DFT results

Crystal  Symmetry  Method  Remark  Result
AuLaZn₂  Cmcm  r2SCAN  -  stiffness coefficient c11 136 GPa; stiffness coefficient c12 56.7 GPa; stiffness coefficient c13 64.9 GPa; stiffness coefficient c22 138 GPa; stiffness coefficient c23 62.5 GPa; stiffness coefficient c33 98.4 GPa
BaCuGa₂Ir  P4/mmm  r2SCAN  -  stiffness coefficient c11 260 GPa; stiffness coefficient c12 8.1 GPa; stiffness coefficient c13 16.7 GPa; stiffness coefficient c33 163 GPa; stiffness coefficient c44 13.4 GPa; stiffness coefficient c66 7.6 GPa
Yb  P6₃/mmc  r2SCAN  elastically unstable  stiffness coefficient c11 25.1 GPa; stiffness coefficient c12 27.7 GPa; stiffness coefficient c13 3.0 GPa; stiffness coefficient c33 55.9 GPa; stiffness coefficient c44 8.3 GPa
ScGa  Cmcm  r2SCAN  -  stiffness coefficient c11 118 GPa; stiffness coefficient c12 47.0 GPa; stiffness coefficient c13 68.5 GPa; stiffness coefficient c22 180 GPa; stiffness coefficient c23 42.3 GPa; stiffness coefficient c33 136 GPa